V3Ir [Fm-3m], (110) surface, 6.3 Å film
functional: DFT (PBEsol)
density of states within about 0.2 eV of the Fermi level: 1.223 states/eV per atom

Ga2Al5P4Sb3 [R3m]
functional: MACE-MPA-0 (machine-learned potential)
formation energy: -0.33 eV per atom

Ba3SrPt3 [R-3]
functional: DFT (PBEsol)
formation energy: -0.63 eV per atom

HfNbInC(11-20) surface [P-3m1], 6.4 Å film
functional: r2SCAN meta-GGA
mean distance to the nearest neighbour: 2.342 Å
distance between the film's outermost nuclei: 4.901 Å
shortest distance between two atoms: 2.077 Å

Ge2Bi2Se5, bromine dopant on a selenium site (BrSe) (next to 3 Bi) in a sheet, 5% Br
functional: r2SCAN meta-GGA
height between the outermost atoms: 13.75 Å
mean distance from the doped site to its 3 nearest neighbours: 3.056 Å
change in area per atom: 2.117 %

SrAgAl6 [P4/mmm], zinc dopant on a silver site (ZnAg), 1 in 4
functional: DFT (PBEsol)
density of states within about 0.4 eV of the Fermi level: 0.273 states/eV per atom

Ti4Au4Al3Tl [P-43m]
functional: r2SCAN meta-GGA
shear modulus (Hill average): 54.72 GPa
Young's modulus (Hill average): 143.4 GPa
energy of mixing from TiAuAl and TiAuTl in the F-43m structure: -0.367 meV/atom
Poisson's ratio (Hill average): 0.310
longitudinal speed of sound in a polycrystal: 4.683 km/s
transverse speed of sound in a polycrystal: 2.455 km/s

HfAuZn4(11-20) surface [P6/mmm], 6.4 Å film
functional: HISS
density of states within about 0.2 eV of the Fermi level: 0.332 states/eV per atom

Sc2FeAu [P4/mmm], neutral Au-on-Fe antisite, 32-atom cell, from the pure elements
functional: BEEF-vdW
remark: doubtful: it includes the strain energy of another functional's geometry
formation energy: -0.44 eV

TiSi2NbC4 [P3m1], neutral carbon-site vacancy (VC) (next to 1 Si and 3 Ti), 32-atom cell, from the pure elements
functional: r²SCAN+rVV10
formation energy: 1.37 eV

Ta2VFe(110) surface [P4/mmm], 4.3 Å film
functional: PET-OMat-S (machine-learned potential)
surface energy: 2.32 J/m²

Nb4AlSiC2(11-20) surface [P-6m2], 7.8 Å film
functional: HSE06 hybrid DFT
calculated band gap: 0.00 eV

Sc6Al2N [Fm-3m], lead dopant on an aluminum site (PbAl), 1 in 8
functional: r²SCAN+rVV10
density of states within about 0.4 eV of the Fermi level: 0.844 states/eV per atom

Hg2ZnS3(100) surface [Cmc2_1], 18.1 Å film
functional: r²SCAN+D3(BJ)
ionization energy: 5.91 eV

Ir6Zn5Ge(010) surface [Cmmm], 12.7 Å film
functional: HSE06 hybrid DFT
calculated band gap: 0.00 eV

TaPd8 [I4/mmm]
functional: HSE06 hybrid DFT
calculated band gap: 0.00 eV